First-principles data

monoclinic Ti₂NaGe₂NOF₁₈ (#4), start: r²SCAN / GW (G₀W₀@r2SCAN) / calculated band-gap energy 8.10 eV
orthorhombic CaBeC₂O₆ (#20) / HSE / calculated band-gap energy 7.21 eV
triclinic LiAgSn₂F₁₀·2H₂O (#1) / r²SCAN / calculated band-gap energy 2.86 eV
monoclinic BiIn₄Sb₃ (#10) / r2SCAN+rVV10 (remark: without spin-orbit coupling) / calculated band-gap energy 0.08 eV
monoclinic ScFeZn₂O₅ (#7) / r2SCAN+U / calculated band-gap energy 2.70 eV
rhombohedral RuLiO₃ (#161) / HSE / calculated band-gap energy 1.59 eV
tetragonal Zr₂YSe (#129), nonmagnetic calculation / r²SCAN / calculated band-gap energy 0.00 eV
Sc3CHS2 (R3m) / HSE / calculated band-gap energy 1.08 eV
orthorhombic GaBiO₃ (#62) / DD-r2SCANH with spin-orbit coupling / calculated band-gap energy 3.69 eV
tetragonal V₃O₄ (#141) / r2SCANh / calculated band-gap energy 1.22 eV
monoclinic TiPdO₂ (#6) / r2SCAN+U+rVV10 / calculated band-gap energy 0.00 eV
RbCaScS3 (P21/m) / HSE / calculated band-gap energy 2.80 eV
PtTiF7 (Ama2) / HSE06+D3 / calculated band-gap energy 3.20 eV
tetragonal MoV₄S₄ (#87) / r²SCAN / calculated band-gap energy 0.00 eV
triclinic NbCu₃BaO₅ (#2) / r²SCAN / calculated band-gap energy 1.45 eV
orthorhombic InRuCa₂ (#71) / r²SCAN / calculated band-gap energy 0.00 eV